DFT results

DFT (r2SCAN) gives an O atom (bonded to 1 In, 1 Ga and 1 Zn; 3.78 Å from the defect) at interstitial H (charge -1; as a hydroxyl; nearest metals In at 2.7 Å, In at 2.8 Å, Ga at 3.2 Å, In at 3.5 Å and Zn at 3.5 Å) in amorphous InGaZnO4 (cooled at 270 K/ps) (remark: such values missed their lab check; a learned potential made the glass; it may ionize in a larger cell; metals trap two of the electrons, and in HSE06 such forms are almost never as stable as charge +1) an electric quadrupole coupling constant C_Q of the O-17 nucleus of 4.49 MHz and an EFG asymmetry parameter η of 0.85.